## gas-phase dissociation MgCpH⁻ → MgCp + H⁻
ωB97M-V//ωB97X-D3(BJ) results
remark: not checked against measurements; more diffuse functions might bind the anion more; the ion is at best metastable
dissociation energy at 0 K: 2.10 eV

## rhombohedral indium gallium zinc oxide (space group R3m, rhombohedral), In-site Co (Co_In), ordered structure, neutral defects, concentration 1 × 10²⁰ cm⁻³, directionally averaged
HSE06 (partly with r2SCAN force constants) + T-matrix and Boltzmann transport results
remark: the same calculation in r2SCAN missed its lab check; the real, disordered material conducts heat much less well
phonon thermal conductivity kph at 300 K for a Casimir length of 20 nm: 5.50 W m-1 K-1
phonon thermal conductivity kph at 300 K for a Casimir length of 100 nm: 9.84 W m-1 K-1
phonon thermal conductivity kph at 300 K for a Casimir length of 1000 nm: 16.8 W m-1 K-1

## Al(Me-amd)I adsorbed on Al/Co-terminated CoAl(110), Me-amd: N,N'-dimethylacetamidinate
rev-vdW-DF2 results
remark: a bond is so stretched that an adsorbate may be little more than its pieces
adsorbate net charge from Bader charge analysis: 0.60 e
work function change upon adsorption at one adsorbate per 0.91 nm²: -1.71 eV
top harmonic vibrational frequency of the adsorbed species: 3055 cm⁻¹

## gas-phase ion-pair dissociation e⁻ + GeH2I2 → GeH2I⁺ + I⁻ + e⁻
B2GP-PLYP-D3(BJ)//ωB97X-D3(BJ) results
remark: not checked against measurements
thermodynamic threshold (T = 0 K): 7.44 eV

## epitaxial Al film lattice-matched in plane to bare Ta-terminated θ-TaN(0001)
RPBE results
remark: the same calculation in r2SCAN+rVV10 missed its lab check on wetting
layer 1 addition energy per atom, relative to the equilibrium bulk metal (negative: wets): -0.87 eV
formation energy per atom of monolayer 2 relative to the unstrained bulk metal: -0.15 eV
formation energy per atom of monolayer 3 relative to the unstrained bulk metal: -0.03 eV
areal energy cost of depositing the first monolayer from the bulk metal (negative if favorable): -1.89 J/m2
cohesive energy per atom of the first monolayer on the substrate, including film–substrate bonding, vs. free atoms (positive = bound): 4.03 eV

## trigonal ditantalum nitride (space group P-31m, trigonal), Ti diffusing by the vacancy mechanism, Ta-substitutional, in a pair with V_Ta, rich limits at Δμi = 0 or zero vacancy formation energy, whichever is reached first, without other compounds
RPBE on r2SCAN geometries results
remark: the same calculation in r2SCAN missed its lab check; diffusion in real samples may be far faster
diffusion activation energy at the equilibrium vacancy concentration under Ta-rich conditions: 5.62 eV
diffusion activation energy at the equilibrium vacancy concentration under N-rich conditions: 4.45 eV

## cubic yttrium oxide (space group Ia-3, cubic), Y-site Ir (Ir_Y), at the 8a Wyckoff position with 6 O nearest neighbours, average distance 2.28 Å
r2SCAN with HSE06 band edges results
most positive stable charge: 3 e
lower limit of the stable charge states: -2 e

## α-cristobalite SiO2(101) with a single-silanol density of 4.9 nm⁻², reaction O-SiH3* + NH2 → O-SiH2* + NH3 (hydrogen abstraction by a radical; following O-H* + SiH3(NiPr2) → O-SiH3* + HNiPr2; the grafted Si is bonded to one O of the surface), 1.63 nm² supercell
transition-state theory on HSE06-D3(BJ)//r2SCAN+rVV10 results
remark: not checked against measurements; depends by tenths of an eV on whether the radical is hydrogen-bonded; depends on whether the radical takes a hydrogen bond
log10(kf/s⁻¹) at 300 °C starting from the adsorbed pre-reaction complex: 9.5
log10(kf/s⁻¹) at 400 °C starting from the adsorbed pre-reaction complex: 9.7

## cubic copper (space group Fm-3m, cubic), Cl interstitial migration, at the highest-energy saddle point for 3D diffusion, Cl coordinated by 4 Cu
r²SCAN results
minimum Cl-Cu distance: 2.08 Å
separation of the chlorine atom from the closest ideal Cl-neighboring copper lattice site: 1.49 Å
jump length λ of the chlorine atom: 1.34 Å

## perovskite SrTiO3 with 1 La for Sr and 1 Al for Ti in 4 formula units, lowest arrangement found, (001) film at -3% biaxial strain, space group P2, pseudocubic axes a ≤ b
LDA results
remark: not checked against measurements; for one orientation of the dopants; omits the quantum motion that keeps real SrTiO3 non-polar; includes local shifts around the defects
average a-axis polar displacement of titanium atoms: 0.000 Å
average Ti polar off-centering along b: 0.000 Å
site-averaged Ti polar displacement δc: 0.008 Å
point-charge polarization with formal ionic charges: 0.2 μC/cm2

## gas-phase dissociative ionization e⁻ + TaCl(OEt) → Ta(OEt) + Cl⁺ + 2 e⁻
CCSD(T)//ωB97X-D3(BJ) results
remark: not checked against measurements; a ground state's spin is unsure; spin-contaminated
thermodynamic threshold (T = 0 K): 18.21 eV

## Ru65Al35 with an amorphous structure, melt-and-quench method
PBEsol results
remark: a learned potential made the glass
typical nearest-neighbour Al–Al separation: 2.70 Å
typical separation between each Al atom and its closest Ru atom: 2.48 Å
typical nearest-neighbour Ru–Ru separation: 2.53 Å

## amorphous Al2O3 on amorphous Si3N4, Si atom (bonded to 4 N at 1.72 to 1.91 Å; 4.4 Å into the amorphous Si3N4 from the interface) in a stack
HSE06 results
remark: one small model of the interface
silicon partial atomic charge (IAO scheme, ground state): 1.46 e

## diamond cubic Si (space group Fd-3m), O on Si's site, charge 0, atom: Si with 1 O at 1.69 Å and 3 Si at 2.34 to 2.47 Å, 1.7 Å from the defect
PBEsol ΔSCF on r2SCAN geometries results
remark: such values missed their lab check; one k-point can split like atoms by about 0.3 eV; the frozen core may make Si's shifts 10 to 20% too large
Si 2p binding energy shift with respect to the pristine bulk: 0.95 eV

## Si3Ge:As (P-4m2, [As] = 3.8×10²⁰ cm⁻³, 3.12% of Ge sites), ordered alloy, periodic dopants in charge state q = 0, undoped lattice parameters from r2SCAN
r²SCAN results
remark: not checked against measurements
spin–orbit coupling (SOC) contribution to the Fermi level position above the conduction band bottom for rigid-band filling of the pure host to the same electron density: -0.001 eV

## hydroxylated m-ZrO2(-111) slab carrying 4.5 bridging OH per nm², reaction O-H* + Mo(NMe2)4 → O-Mo(NMe2)3* + HNMe2 (Mo(NMe2)4 = tetrakis(dimethylamido)molybdenum), 1.33 nm² supercell
ωB97M-V//r2SCAN+rVV10 results
remark: r2SCAN+rVV10 missed its lab check on barriers; a lower path may exist; its electronic state is in doubt
apparent activation energy relative to the separated reactants: -1.08 eV

## aqueous conversion of [Hf(C2H4NO2)2(OH)2(H2O)] (pentagonal bipyramidal, singlet, ligand bound by 2 amine N and 2 carboxyl O) to [Hf(C2H4NO2)(C2H5NO2)(OH)3] (octahedral, singlet, ligand bound by 1 amine N and 2 carboxyl O, protonated at amine N), balanced by liquid water; ligand, in any protonation state: glycinate
LC-ωPBE-D3(BJ)/SMD//B3LYP-D4 with no outer waters results
remark: not checked against measurements
standard Gibbs energy difference (products − reactants) at 25 °C: -2.0 kJ/mol

## tetragonal (P42/nmc) Hf0.5Zr0.5O2 with W on 12.5% of the cation sites and compensating vacancies on 6.25% of the cation sites, stress-free, one quasi-random Zr14Hf12W4O64 cell
r2SCAN+rVV10 results
remark: not checked against measurements; the tetragonal cell is distorted, and is tetragonal only on average
pseudocubic lattice parameter, shortest axis: 5.071 Å
length of the middle pseudocubic axis: 5.120 Å
length of the longest pseudocubic cell edge: 5.144 Å

## reaction CoCp(CO)2(g) + 2 SiH4(g) → CoSi2(s) + CpH(g) + 2 CO(g) + 7/2 H2(g)
ωB97M(2) with measured sublimation enthalpies and rev-vdW-DF2's formation energy of the solid results
remark: the same calculation in ωB97M-V missed its lab check
heat of reaction at 298 K (ΔH): 1.19 eV

## otherwise H-saturated Ge(001)(2×1), reaction SiH3CH3(g) → SiH2CH3* + H* (dissociative adsorption) at the two atoms of one dimer (bare Ge and bare Ge), 2.56 nm² surface cell
transition-state theory on HSE06-D3(BJ)//r2SCAN+rVV10 results
remark: r2SCAN+rVV10 missed its lab check on barriers
log10 of the reaction rate per free site in s⁻¹ from the gas at 1 Torr and 300 °C: 0.6
log10 of the reaction rate per free site in s⁻¹ from the gas at 1 Torr and 400 °C: 0.9
log10 of the reaction rate per free site in s⁻¹ from the gas at 1 Torr and 500 °C: 1.0
lg(k/s⁻¹), adsorbed state → TS, at 300 °C: 6.5
lg(k/s⁻¹), adsorbed state → TS, at 400 °C: 7.4
lg(k/s⁻¹), adsorbed state → TS, at 500 °C: 8.0

## tetragonal (P42/nmc) ZrO2 with Al on 3.12% of the cation sites, Y on 3.12% of the cation sites and compensating vacancies on 1.56% of the O sites, stress-free, one quasi-random Zr30AlYO63 cell
HSE06 on r2SCAN+rVV10 geometries results
remark: not checked against measurements
theoretical energy band gap (counting any defect levels): 5.55 eV

## gas-phase reaction CI4 → CI3 + I
a collision-limit estimate on CCSD(T)//PBE0-D3(BJ) results
remark: not checked against measurements
log10 k∞ (s⁻¹), upper bound, 200 °C: 0.1
log10 k∞ (s⁻¹), upper bound, 300 °C: 3.2
log10 k∞ (s⁻¹), upper bound, 400 °C: 5.3

## Cu substituting for Ru at the metastable form of the coincidence interface of RuAl(110) with O-terminated α-quartz SiO2(0001), 1.26 nm² of interface per solute atom, surface cell ratio 10:6, relative rotation 0°, residual SiO2 strain 1.1% / -1%
PBEsol results
remark: the same calculation in r2SCAN missed its lab check; an idealized interface, with no sites tried inside the SiO2; the partner has distorted; the clean interface may be only metastable; the fracture surfaces are metastable; the interface was relaxed in a higher electronic state; the conductor would break within itself first; the bare oxygen-rich face may have a lower form
Rice-Wang embrittlement energy per solute atom, signed negative for embrittlers and positive for cohesion enhancers, solute ending up on the RuAl fracture surface: 0.29 eV

## gas-phase reaction Be(OMe)2 → BeH(OMe) + HCHO
ωB97M-V//PBE0-D3(BJ) results
remark: not checked against measurements
ΔH_298K for the reaction: 216.2 kJ/mol
Gibbs free energy change of the reaction at 298 K and 1 bar: 183 kJ/mol
Gibbs free energy change of the reaction at 500 K and 1 bar: 157 kJ/mol
Gibbs free energy change of the reaction at 700 K and 1 bar: 130 kJ/mol